Computed values

Formula & Symmetry & System & Theory & Remark & Substitution energy [eV] \\
\hline
CaSeO$_{3}$ & P2$_{1}$/c & H substituting for O (site 2 of 3), 1 in 24 & r2SCAN+rVV10 & - & 4.56 \\
Ca$_{3}$Pd$_{9}$B$_{2}$Ge & P-3 & Sc substituting for Ca (12-fold site), 1 in 9 & r2SCAN+SOC & doubtful: it includes the strain energy of another functional's geometry & -0.73 \\
α-Ta & - & substitutional Hf, 1 in 32 & hybrid DFT (HSE06) & - & 0.57 \\
Cu$_{3}$AsTe$_{4}$ & I-42m & Ge substituting for As, 1 in 4 & PET-OMAD-S (machine-learned potential) & - & -0.60 \\